Computed values

Calculations on the (S_P–V_Ga) defect complex in zincblende gallium(III) phosphide in F-43m, #216 (global-minimum configuration found for each charge state) with DD-r²SCAN (remark: not checked against measurements) yield a (2-/-) thermodynamic transition level above the valence band edge of 0.90 eV, a rate of change with pressure of E_T − E_V for the (-1/-2) level of -11 meV/GPa and a pressure coefficient of the depth of the (-1/-2) charge transition level below the conduction band edge of -7 meV/GPa.